Calculations on interstitial Ga near the interface of amorphous HfO2 on amorphous In3GaZn2O8 (0.0 Å into the amorphous In3GaZn2O8 from interface 2, bonded to 4 O at charge +3, bonded to 1 Ga + 3 O at charge +1) with TASK (remark: one site in one model; one charge is only metastable; the glass itself may hold the carrier; includes a wider rearrangement of the stack; not converged with the cell's size; the same calculation in HSE06 missed its lab check) yield a transition level above valence band of amorphous In3GaZn2O8 (+3/+1) of 2.55 eV.
Calculations on C_O with added H near the a-Al2O3/a-In3GaZn2O8 interface (2.3 Å deep in a-In3GaZn2O8, measured from interface 1) with DFT-r2SCAN (remark: one site in one model; one charge is only metastable; the glass itself may hold the carrier; the passivant doesn't stay bonded at the defect; includes a wider rearrangement of the stack; an unsure charge correction; its depth differs with its charge; the same calculation in HSE06 missed its lab check) yield a transition level above valence band of amorphous In3GaZn2O8 (+7/+5) of 1.43 eV.